Simulation summary

compound; symmetry; theory; remark; result
stannite-type Cu2HgGeTe4; -; r2SCAN; -; "Voigt–Reuss–Hill shear modulus 22.09 GPa; VRH Young's modulus 57.89 GPa; elastic modulus C11 70.45 GPa; elastic modulus C12 41.18 GPa; elastic modulus C13 41.97 GPa; elastic modulus C33 67.30 GPa"
MgScTi; No. 129; MACE-MPA-0 (machine-learned potential); -; "Voigt–Reuss–Hill shear modulus 24.61 GPa; VRH Young's modulus 63.28 GPa; elastic modulus C11 96.05 GPa; elastic modulus C12 1.70 GPa; elastic modulus C13 46.76 GPa; elastic modulus C33 64.11 GPa"
AgHg2GaTe4; No. 121; PET-OMAD-S+D3(BJ) (machine-learned potential); -; "Voigt–Reuss–Hill shear modulus 13.83 GPa; VRH Young's modulus 37.88 GPa; elastic modulus C11 59.78 GPa; elastic modulus C12 43.84 GPa; elastic modulus C13 42.73 GPa; elastic modulus C33 56.93 GPa"
Ta6PtSn; Pm-3; SevenNet-0 (machine-learned potential); -; "Voigt–Reuss–Hill shear modulus 52.15 GPa; VRH Young's modulus 144.2 GPa; elastic modulus C11 281.4 GPa; elastic modulus C12 166.4 GPa; elastic modulus C44 48.86 GPa; polycrystalline Poisson's ratio ν (Hill average) 0.383"
KLiS; No. 187; PBEsol; -; "Voigt–Reuss–Hill shear modulus 18.93 GPa; VRH Young's modulus 46.62 GPa; elastic modulus C11 68.07 GPa; elastic modulus C12 21.75 GPa; elastic modulus C13 9.26 GPa"
Ta4CuNi2; No. 65; SevenNet-l3i5 (machine-learned potential); -; "Voigt–Reuss–Hill shear modulus 62.48 GPa; VRH Young's modulus 171.1 GPa; maximum zone-centre phonon frequency ω_max of the modelled cell 312.1 cm^-1; ΔE_mix vs. P6/mmm Ta4Cu3 and P6/mmm Ta4Ni3 -10.05 meV atom⁻¹; polycrystalline Poisson's ratio ν (Hill average) 0.369; longitudinal wave speed cL in a polycrystal 4.585 km s⁻¹"
TiSe2Br2; No. 12; PET-OMAD-S+D3(BJ) (machine-learned potential); -; "Voigt–Reuss–Hill shear modulus 21.74 GPa; VRH Young's modulus 53.39 GPa; polycrystalline Poisson's ratio ν (Hill average) 0.228"
Cd2HgZn2Te5; R3m; Stillinger-Weber (force field); -; "Voigt–Reuss–Hill shear modulus 18.90 GPa; VRH Young's modulus 50.04 GPa; elastic modulus C11 79.20 GPa; elastic modulus C12 36.50 GPa; elastic modulus C13 30.85 GPa; elastic modulus C33 71.96 GPa"
Ca8N2Sb2TeSe; Amm2; MACE-MPA-0 (machine-learned potential); -; "Voigt–Reuss–Hill shear modulus 32.66 GPa; VRH Young's modulus 79.79 GPa; polycrystalline Poisson's ratio ν (Hill average) 0.221; longitudinal wave speed cL in a polycrystal 4.966 km s⁻¹; transverse elastic wave velocity in the polycrystal 2.970 km s⁻¹; elastic-constant Debye temperature TD 332.1 K"
Mg2CdHg4S7; No. 160; PET-OMat-S+D3(BJ) (machine-learned potential); -; "Voigt–Reuss–Hill shear modulus 15.53 GPa; VRH Young's modulus 42.65 GPa; elastic modulus C11 82.91 GPa; elastic modulus C12 45.18 GPa; elastic modulus C13 40.53 GPa; elastic modulus C33 85.70 GPa"
ordered Cd0.25Hg0.75S0.25Te0.75; No. 160; Stillinger-Weber (force field); -; "Voigt–Reuss–Hill shear modulus 17.58 GPa; VRH Young's modulus 46.90 GPa; elastic modulus C11 72.92 GPa; elastic modulus C12 36.39 GPa; elastic modulus C13 32.63 GPa; elastic modulus C33 74.33 GPa"
InBiSb2O6; No. 7; PBEsol; -; "Voigt–Reuss–Hill shear modulus 16.81 GPa; VRH Young's modulus 41.63 GPa; maximum zone-centre phonon frequency ω_max of the modelled cell 679.6 cm^-1; polycrystalline Poisson's ratio ν (Hill average) 0.238; longitudinal wave speed cL in a polycrystal 2.828 km s⁻¹; transverse elastic wave velocity in the polycrystal 1.657 km s⁻¹"
LaPdGaSi; No. 160; PET-OMAD-S (machine-learned potential); -; "Voigt–Reuss–Hill shear modulus 34.52 GPa; VRH Young's modulus 92.25 GPa; elastic modulus C11 157.1 GPa; elastic modulus C12 79.57 GPa; elastic modulus C13 70.39 GPa; elastic modulus C33 108.9 GPa"
Rb2SiP2; No. 72; MACE-MPA-0 (machine-learned potential); -; "Voigt–Reuss–Hill shear modulus 12.33 GPa; VRH Young's modulus 32.81 GPa; polycrystalline Poisson's ratio ν (Hill average) 0.330; longitudinal wave speed cL in a polycrystal 4.060 km s⁻¹; transverse elastic wave velocity in the polycrystal 2.044 km s⁻¹; elastic-constant Debye temperature TD 221.2 K"
LaYAgZn; No. 99; PET-MAD-S 1.6 (machine-learned potential); -; "Voigt–Reuss–Hill shear modulus 20.95 GPa; VRH Young's modulus 55.65 GPa; elastic modulus C11 70.65 GPa; elastic modulus C12 44.19 GPa; elastic modulus C13 44.19 GPa; elastic modulus C33 81.04 GPa"
KBa2AsO5; No. 71; PBEsol; -; "Voigt–Reuss–Hill shear modulus 29.38 GPa; VRH Young's modulus 78.32 GPa; polycrystalline Poisson's ratio ν (Hill average) 0.333; longitudinal wave speed cL in a polycrystal 4.644 km s⁻¹; transverse elastic wave velocity in the polycrystal 2.324 km s⁻¹"
Al2Sn4O11; No. 2; rVV10; -; "Voigt–Reuss–Hill shear modulus 59.83 GPa; VRH Young's modulus 155.8 GPa; polycrystalline Poisson's ratio ν (Hill average) 0.302"
HgGaI; No. 156; rev-vdW-DF2; -; "Voigt–Reuss–Hill shear modulus 8.01 GPa; VRH Young's modulus 20.46 GPa; elastic modulus C11 30.50 GPa; elastic modulus C12 9.77 GPa; elastic modulus C13 12.11 GPa"
Ga2AlBSb4; No. 156; PET-OMat-S (machine-learned potential); -; "Voigt–Reuss–Hill shear modulus 30.05 GPa; VRH Young's modulus 75.56 GPa; elastic modulus C11 90.23 GPa; elastic modulus C12 33.04 GPa; elastic modulus C13 25.90 GPa; elastic modulus C33 118.1 GPa"
Ga2B4N3P3; No. 21; PBEsol; -; "Voigt–Reuss–Hill shear modulus 117.4 GPa; VRH Young's modulus 291.6 GPa; polycrystalline Poisson's ratio ν (Hill average) 0.241; empirically estimated Vickers hardness 17.73 GPa; longitudinal wave speed cL in a polycrystal 9.016 km s⁻¹"
Hf2TaMo3; No. 35; PET-OMAD-S (machine-learned potential); -; "Voigt–Reuss–Hill shear modulus 37.17 GPa; VRH Young's modulus 103.7 GPa; polycrystalline Poisson's ratio ν (Hill average) 0.395; longitudinal wave speed cL in a polycrystal 4.029 km s⁻¹; transverse elastic wave velocity in the polycrystal 1.679 km s⁻¹; elastic-constant Debye temperature TD 218.5 K"
SnGe4C; I-4m2; HSE06; doubtful: the cell is unstable against strain in DFT; "Voigt–Reuss–Hill shear modulus 48.44 GPa; VRH Young's modulus 121.5 GPa; elastic modulus C11 136.4 GPa; elastic modulus C12 53.83 GPa; elastic modulus C13 53.66 GPa; elastic modulus C33 145.4 GPa"
AgIn2SbS2; No. 119; PET-MAD-S 1.6 (machine-learned potential); -; "Voigt–Reuss–Hill shear modulus 13.21 GPa; VRH Young's modulus 36.33 GPa; elastic modulus C11 81.27 GPa; elastic modulus C12 29.01 GPa; elastic modulus C13 40.95 GPa; elastic modulus C33 54.76 GPa"
SnCdS2; No. 164; PBEsol; -; "Voigt–Reuss–Hill shear modulus 26.44 GPa; VRH Young's modulus 70.41 GPa; elastic modulus C11 97.86 GPa; elastic modulus C12 48.05 GPa; elastic modulus C13 50.80 GPa; elastic modulus C33 140.7 GPa"